Computed values

| compound | space group | system | functional | remark | result |
|---|---|---|---|---|---|
| amorphous In-Ga-Zn oxide (In:Ga:Zn = 2:1:2) | - | O atom (bonded to 4 In at 2.16 to 2.26 Å), defect-free, quenched sample 5 | LAK on r2SCAN geometries | such values missed their lab check; a learned potential made the glass; the sign means little, as η is near 1 | nuclear quadrupole coupling constant C_Q of ¹⁷O -2.51 MHz |
| AlN (aluminum nitride) | - | Co substituting for Al, charge 0, spin 2, about Cs symmetry, nucleus: Al with 4 N at 1.88 to 1.90 Å, 3.12 Å from the atom with the most spin, mean of 2 alike | HSE06 hybrid DFT | the isotropic part lacks core polarization | ²⁷Al principal hyperfine constant Aii (smallest in magnitude) 0.45 MHz; ²⁷Al principal hyperfine constant Aii (middle in magnitude) 0.82 MHz; principal ²⁷Al hyperfine coupling of largest magnitude 2.57 MHz |
| AuAl2 | Fm-3m | Mg migration by the vacancy mechanism, on Al's site, paired with a vacancy of Al | PBEsol on r2SCAN geometries | the same calculation in r2SCAN missed its lab check | extrinsic diffusion activation energy (fixed vacancy concentration) 0.95 eV |
| Ga_i near the a-Al2O3/a-InGaZn4O7 interface | - | d = 0.2 Å into a-Al2O3 (interface 1), coordination 4 O for charge +3 and 3 O + 2 Zn for charge +1 | TASK | one site in one model; a metastable level in HSE06; not converged with the cell's size; the same calculation in HSE06 missed its lab check | ε(+2/+1) − E_VBM, a-InGaZn4O7 1.26 eV |